DFT results

At the transition-state theory on r²SCAN+rVV10 level, the reaction O-H* + ZnEt2 → O-ZnEt* + C2H6 (ZnEt2 = diethylzinc) at a full inhibitor layer of aniline (bound by aniline + OH* → C6H6N* + H2O; 4.2 per nm²) on a-HfO₂ with a surface OH coverage of 6.7 per nm² (1.19 nm² surface unit cell, gas-phase pressure of 10 Pa) (remark: not checked against measurements; one patch of a glass that a learned potential made; with estimated vibrations) shows a log10 of the net rate per site in s⁻¹, ignoring competing reactions (150 °C) of -9.7, a log10 of the net rate per site in s⁻¹, ignoring competing reactions (250 °C) of -8.2 and a log10 of the net rate per site in s⁻¹, ignoring competing reactions (350 °C) of -7.2.